compound  space group  functional  result
LuSc2RhC4  Immm  r2SCAN  maximum zone-center phonon frequency without the nonanalytic correction 1053 cm⁻¹; wavenumber of the softest optical phonon 125 cm⁻¹; RMS phonon frequency 448 cm⁻¹
Ir2ZnGa  Fm-3m  PBEsol  resistivity of a square wire of width 8 nm at 300 K 15.0 μΩ-cm